The etch step (*Si)(*SiH)SiF2 + HF(g) → (*SiH)SiF3 + *SiH (HF breaking the Si-Si back bond; once the site has reacted with 1 HF) on (110) surface of silicon with every outermost atom terminated by a single hydrogen atom (simulation cell of 1.25 nm²) was studied in rev-vdW-DF2//r²SCAN+rVV10 (remark: r2SCAN+rVV10 missed its lab check on barriers; a higher saddle may lie on the way), where its barrier height ΔE‡ above the adsorbed pre-reaction complex equals 1.23 eV, its energy of the transition state with respect to the infinitely separated reactants equals 0.97 eV and its reverse barrier equals 2.78 eV.